ZrHfO4 (space group P-4m2), +2% biaxial strain in the (001) plane, other dimensions held
functional: PET-MAD-S 1.6 (machine-learned potential)
total energy per atom referenced to zero strain: 16.47 meV/atom
average in-plane normal stress (+ tensile, − compressive): 11.30 GPa

Li5Co2Fe5O12 (space group C2)
functional: DFT-r2SCAN
theoretical gap between occupied and unoccupied bands at the sampled k-points (may overestimate the band gap, reported as 0 below 0.1 eV): 0.00 eV

HgSnSeTe (space group P4/mmm, no. 123), in the PbSnSeTe lattice
functional: DFT-r2SCAN
density of states within about 0.2 eV of the Fermi energy: 0.326 states/eV per atom
average electron speed at the Fermi level: 6.520 10⁵ m/s

GeTaNbO₆ (space group P4₂nm, no. 102)
functional: DFT-PBEsol
formation enthalpy: -2.41 eV atom⁻¹

MnFePtCo (space group Pmmm, no. 47), (100) biaxial strain, ε = +0.5%
functional: DFT-PBEsol
lattice constant a: 3.672 Å
unit-cell edge length b: 3.678 Å
lattice parameter c: 7.150 Å
crystal density: 12.55 g/cm^3
average nearest-neighbor distance: 2.562 Å
d_min(Mn–first shell): 2.562 Å

MoO₃, two-dimensional crystal, -1% equibiaxial in-plane strain
functional: DFT-r2SCAN
ionization potential (IP): 8.84 eV

ScH₂F (space group P4/mmm, no. 123), in the InH₂F lattice
functional: DFT-PBE
remark: without LO-TO splitting
highest Γ-point phonon frequency: 1616 cm-1

Ga₃AlAs₄ (space group Cm, no. 8)
functional: DFT (LDA)
mean atomic volume: 22.2 A^3/atom

NbCrCSi (space group R3m, no. 160), pressure: 6 GPa
functional: DFT-r2SCAN
density of states within about 0.2 eV of the Fermi energy: 0.413 states/eV per atom
average electron speed at the Fermi level: 4.360 10⁵ m/s
spin polarization near the Fermi level: -7.68 %
highest spin moment of any atom: 2.313 μ_B

Sc2TiFe2Ge3 (space group Cmcm)
functional: DFT-PBE
theoretical gap between occupied and unoccupied bands at the sampled k-points (may overestimate the band gap, reported as 0 below 0.1 eV): 0.00 eV

InScN2 (space group P-4m2), +0.5% biaxial strain in the (001) plane
functional: DFT-PBEsol
remark: without LO-TO splitting
highest Γ-point phonon frequency: 583 cm-1

Pr3CdC (space group Pm-3m), on the lattice of Pr3AlC
functional: DFT-PBE
density of states within about 0.2 eV of the Fermi energy: 4.093 states/eV per atom
spin polarization near the Fermi level: 75.38 %
highest spin moment of any atom: 1.933 μ_B

Nb₃Cr₂N₅ (space group C2/m, no. 12), (100) biaxial strain, ε = +3.6%
functional: MACE-MPA-0 (machine-learned potential)
total energy per atom referenced to zero strain: 23.93 meV/atom
average in-plane normal stress (+ tensile, − compressive): 9.849 GPa

Zn2SnSiO6 (space group R3), +2.4% biaxial strain in the (0001) plane
functional: PET-OMAD-S (machine-learned potential)
mean atomic volume: 10.5 A^3/atom

RuWO5 (space group Pmma)
functional: DFT-PBE
mean atomic volume: 11.7 A^3/atom

IrAl2 (space group P4/mmm), +3% biaxial strain in the (001) plane
functional: DFT-PBE
density of states within about 0.2 eV of the Fermi energy: 0.355 states/eV per atom
average electron speed at the Fermi level: 7.712 10⁵ m/s
total energy per atom referenced to zero strain: 25.66 meV/atom
average in-plane normal stress (+ tensile, − compressive): 7.698 GPa